First-principles data

## intermetallic NbRh (space group P4/mmm), Mn atom occupying a Nb lattice site, 1/16 substitution
PET-OMat-S (machine-learned potential) results
ΔE_sub: 0.30 eV

## braggite (Pt₃PdS₄), Se atom occupying a S lattice site, 1/16 substitution
r²SCAN results
ΔE_sub: 0.40 eV

## PdSe2 (space group Pa-3), Pb substituting for Pd, 1 in 8
WC results
remark: doubtful: it includes the strain energy of another functional's geometry
ΔE_sub: 0.85 eV

## chalcopyrite cadmium tin arsenide (space group I-42d), Rh atom occupying a Cd lattice site, 1/8 substitution
LDA results
remark: doubtful: it includes the strain energy of another functional's geometry
ΔE_sub: 0.63 eV

## Fe13Ge3 (space group Pm-3m), Bi substituting for Ge, 1 in 6
MACE-MPA-0 (machine-learned potential) results
ΔE_sub: 2.72 eV

## fergusonite-type europium orthotantalate, N atom occupying an O lattice site (3-fold site), 1/16 substitution
r²SCAN results
ΔE_sub: 5.24 eV

## AlYCO (space group R-3m), N atom occupying a C lattice site, 1/8 substitution
r²SCAN results
remark: doubtful
ΔE_sub: -1.73 eV

## intermetallic Sc₂Ir (space group Fd-3m), Hf atom occupying a Sc lattice site (6-fold site), 1/16 substitution
TM results
ΔE_sub: -0.35 eV

## Y6Zn5Sn (space group C2/m), Ni substituting for Zn (site 2 of 3), 1 in 10
r2SCAN+rVV10 results
ΔE_sub: 0.25 eV

## CrB-type niobium monoboride, Pt atom occupying a Nb lattice site, 1/14 substitution
PBEsol results
ΔE_sub: 2.26 eV

## cesium hafnium bromide CsHf₂Br₉ (space group P2/c), Te atom occupying a Br lattice site (site 2 of 5), 1/36 substitution
HSE06 results
ΔE_sub: 2.57 eV

## hafnium oxide (HfO₂) (space group P4₂/nmc), Bi atom occupying a Hf lattice site, 1/16 substitution
r²SCAN results
remark: doubtful: two programs disagree under PBEsol
ΔE_sub: 8.92 eV

## delta-chromium, substitutional Li atom (14-fold site), 1/32 substitution
r2SCAN+rVV10 results
ΔE_sub: 2.40 eV

## niobium disulfide (NbS₂) (space group P-6m2), P atom occupying a S lattice site (site 3 of 4), 1/24 substitution
HSE06+D3(BJ) results
remark: doubtful: the cell isn't fully relaxed
ΔE_sub: 1.92 eV

## ordered Zr₀.₇₅Ti₀.₂₅N (space group I4/mmm), P atom occupying a N lattice site (next to 1 Ti and 5 Zr), 1/16 substitution
LDA results
remark: doubtful: it includes the strain energy of another functional's geometry
ΔE_sub: 4.33 eV

## copper cadmium gallium sulfide CuCd₂GaS₄ (space group Cm), Ge atom occupying a Ga lattice site, 1/4 substitution
r2SCAN+rVV10 results
remark: doubtful: it includes the strain energy of another functional's geometry
ΔE_sub: 1.76 eV